Calculated properties

Crystal; Space group; System; Theory; Volumetric strain [%]
RbGaCuAs2; #115; at p = 8 GPa; LDA; -13.44
Ru9Pt; #187; at p = 4.5 GPa; r2SCAN; -1.325
rhombohedral InSe; -; at p = 4.5 GPa; PBE+D3(BJ); -10.73
InBa2NbO6; #123; at p = 3 GPa; r2SCAN; -1.911
PtSiCSn; #156; at p = 12 GPa; PBE; -8.570
BaAl2SnO6; #155; at p = 1.5 GPa; PBE; -1.069
TiYO3; #156; at p = 20 GPa; PBE; -11.26
Ni2In-type Co2Ge; -; at p = 20 GPa; r2SCAN; -7.120
Cs2AuSbCl6; P4/mmm; at 3 GPa; PBEsol; -8.680
RuCoSi4; #166; at p = 8 GPa; PBEsol; -3.788
ZnTe; #186; at p = 6 GPa; PBEsol; -9.090
ordered CoGe0.4Si0.6; #123; at p = 4 GPa; PBEsol; -1.850